DFT results

Compound & Case & Functional & Remark & Result \\
\hline
bare β-Si3N4(0001) & O atom (bonded to H and C; donating an H bond to O) of intact adsorbed acetylacetone (enol), coverage 0.67 per nm² & HSE06 ΔSCF on r2SCAN+rVV10 geometries & its lab check passed, but had no case like this; the surface is metastable, as it has a lower form; at best metastable, as a reacted form is lower; less sure, as electrons probably drifted into a level that the hole pulls down & O 1s core ionization energy (relative to the vacuum level of the surface with no adsorbate, calibrated using one experimental peak) 539.85 eV \\
amorphous InGaZnO4 bearing 6.9 OH groups per square nanometer & surface O atom (bonded to H and In, and to Al of the adsorbate; donating an H bond to O; 0.2 Å above the adsorbate-free surface's top heavy atom) beside reacted AlMe3 (split into C2H6Al (on O) and CH3 (on Ga)), coverage 0.86 × 10¹⁴ cm⁻² & PBEsol ΔSCF on r2SCAN+rVV10 geometries & its lab check passed, but had no case like this; one small patch, and a learned potential made the glass; the surface is metastable, as it has a lower form; other products may be lower & O 1s core ionization energy (relative to the vacuum level of the surface with no adsorbate, calibrated using one experimental peak) 536.88 eV; O 1s relative binding energy (substrate line set to zero) 2.24 eV \\
amorphous SiO2 bearing 4.1 OH groups per square nanometer & surface O atom (bonded to Si; accepting an H bond from N, accepting an H bond from O; 0.4 Å below the adsorbate-free surface's top heavy atom) beside reacted trimethyl(pyrrolidino)silane (turned into C7H18NSi (with H from the slab, with no bond to the surface)), coverage 0.69 × 10¹⁴ cm⁻² & HSE06 ΔSCF on r2SCAN+rVV10 geometries & its lab check passed, but had no case like this; one small patch, and a learned potential made the glass; the surface is metastable, as it has a lower form; other products may be lower & O 1s core ionization energy (relative to the vacuum level of the surface with no adsorbate, calibrated using one experimental peak) 535.70 eV; O 1s relative binding energy (substrate line set to zero) -2.47 eV \\
hydroxylated monoclinic HfO2(-111), with 2.3 terminal OH and 2.3 bridging OH per nm² & surface O atom (bonded to H and Hf, and to Ru of the adsorbate; 0.1 Å above the adsorbate-free surface's top heavy atom) beside the adsorbed product of the step O-H* + Ru(EtCp)(dmpd) → O-Ru(EtCp)* + Hdmpd (dmpd = 2,4-dimethylpentadienyl), coverage 0.76 per nm² & PBEsol ΔSCF on r2SCAN+rVV10 geometries & its lab check passed, but had no case like this; the product may have lower forms & O 1s core ionization energy (relative to the vacuum level of the surface with no adsorbate, calibrated using one experimental peak) 536.61 eV; O 1s relative binding energy (substrate line set to zero) 1.26 eV \\